DFT results

DFT (r2SCAN) run on RbLiCdO2 (C2/m) finished: hull distance = 0.0 meV atom⁻¹, cohesive energy (E_coh) = 3.29 eV/atom, mass per unit volume = 4.85 g cm⁻³
DFT (r2SCAN) run on SrAu10Sn (Pmmm) finished: ρλ along the worst axis = 19.2 ×10⁻¹⁶ Ω m²
DFT (r2SCAN) run on triclinic B2ClLaO4 (P-1) finished: single-crystal elastic constant C45 = 2.7 GPa, single-crystal elastic constant C46 = 1.7 GPa, single-crystal elastic constant C56 = -7.4 GPa
DFT (r2SCAN) run on tetragonal Ru2Si (I4/mmm), 99Ru Mössbauer effect finished: Ru Mössbauer isomer shift with respect to ruthenium metal = -0.31 mm/s, quadrupolar coupling constant at the Ru nucleus = 0.26 mm/s, main component Vzz of the EFG tensor at Ru = 3.32 ×10²¹ V/m², ηQ(Ru) = 0.00
DFT (r2SCAN) run on tetragonal AgPt6V (P4/mmm) finished: maximum spin moment within an atomic sphere = 1.17 Bohr magnetons
hybrid DFT (HSE06) run on tetragonal As2BaMg (I4/mmm) finished: calculated E_gap = 0.00 eV
r2SCAN+rVV10 run on monoclinic C4H5CdClN2O3 (P21/c) finished: formation energy from the elements = -0.62 eV/atom
DFT (r2SCAN) run on hexagonal Al3MnZr2 (P63/mmc) finished: formation energy from the elements = -0.54 eV/atom
hybrid DFT (HSE06) run on monoclinic C16H14N2O (P21/m) finished: calculated smallest direct gap = 2.41 eV, calculated band gap with SOC = 2.42 eV
DFT (r2SCAN) run on orthorhombic Al4Au4Y3 (Immm) finished: plasma frequency ωp = 4.14 eV, root mean square (RMS) electron velocity on the Fermi surface = 5.12 ×10⁵ m/s, resistivity–mean free path product (ρλ) = 15.5 ×10⁻¹⁶ Ω m², ωp,min = 3.27 eV, max. plasma freq. = 5.18 eV, ρλ along the most favorable axis = 9.46 ×10⁻¹⁶ Ω m²
DFT (r2SCAN) run on cubic Ca3Co4Ge4 (I-43m) finished: mean atoms-in-molecules (AIM) basin volume for Ca = 13.7 Å^3, mean atoms-in-molecules (AIM) basin volume for Co = 14.7 Å^3, mean atoms-in-molecules (AIM) basin volume for Ge = 23.1 Å^3
DFT (r2SCAN) run on tetragonal HoNi4P2 (P42/mnm) (remark: metallic, and in good metals electrons carry most of the heat) finished: B/G = 2.18, longitudinal sound velocity vL = 5.87 km/s, shear sound velocity = 3.13 km/s, average sound speed v_avg = 3.50 km/s, Debye temperature θD = 448 K, minimum lattice thermal conductivity κ_min = 1.2 W/m-K